With HSE06 hybrid DFT, we obtain for P21/c ZrO2 co-doped with 3.12% Al and 3.12% Y on the cation sublattice, charge-compensated by vacancies on 1.56% of O sites (zero external stress, random alloy modelled by one Zr30AlYO63 SQS) (remark: not checked against measurements) a smallest pseudocubic lattice constant of 5.159 angstrom, an intermediate pseudo-cubic cell parameter of 5.195 angstrom and a long-axis lattice parameter of the pseudocubic cell of 5.307 angstrom.